[r2SCAN] Gd5Pt2In4 (Pbam): calculated band gap = 0.00 eV
[HSE06] CsRbPtF6 (P-31c): calculated band gap = 5.08 eV
[HSE06] MoCl5 (P-1): calculated band gap = 1.28 eV
[HSE06] CaLa2CrO6 (P-1): calculated band gap = 2.57 eV
[HSE06] Tl3GdS3 (P21/m): calculated band gap = 1.58 eV
[HSE06] Rb3TaPo3Se (R3m): calculated band gap = 1.80 eV
[r2SCAN] Gd6NpO12 (R-3): calculated band gap = 2.23 eV
[HSE06] RbAg(NO3)2 (P21/c): calculated band gap = 4.33 eV
[r2SCAN] Ti4Mn3Rh (Pmmm): calculated band gap = 0.00 eV
[r2SCAN] La2RhIr (Amm2): calculated band gap = 0.00 eV
[HSE06] C14H26N4O8S (P1): calculated band gap = 6.24 eV
[HSE06] C12H12Cl2N2Pt (C2/c): calculated band gap = 3.26 eV